Calculated properties

Q: What does r²SCAN+rVV10 give for m-ZrO₂ (P21/c) (coherent with the (101) plane of the polar phase at -3% biaxial strain, in its own most stable orientation) (remark: the monoclinic phase is strongly distorted)?
A: The average Bader charge of Zr is 2.69 e and the average Bader charge of O is -1.34 e.